DFT results

crystal & space group & case & functional & remark & result \\
\hline
tetragonal Br1 F4 Na5 & I4/m & - & GGA-PBEsol & doubtful & hole mass (harmonic mean over directions) 5.177 m_e \\
tetragonal Al1 Ga1 Se5 & I4̄ & pressure: 2 GPa & GGA-PBEsol & - & lowest optical phonon at the zone centre (negative if imaginary) 86.03 cm⁻¹; mean electronic relative permittivity 11.97; long-wavelength refractive index (mean over directions) 3.460; birefringence (extraordinary less ordinary index) -0.812 \\
tetragonal Ga2 Ir1 Lu1 Ru1 & I4̄m2 & - & PET-OMat-S (machine-learned potential) & - & formation energy -0.51 eV per atom \\
monoclinic Ba2 O8 Sn3 & C2/m & +0.75% (001) biaxial strain & HISS & without LO-TO splitting & highest zone-center phonon frequency 661 cm⁻¹ \\